[DFT (r2SCAN)] orthorhombic Ga₂TiO₅ in Pnma, No. 62: volume per atom = 12.2 A^3/atom
[r²SCAN+U] orthorhombic Ce₇Ni₂O₁₆ in Cmmm, No. 65: volume per atom = 13.0 A^3/atom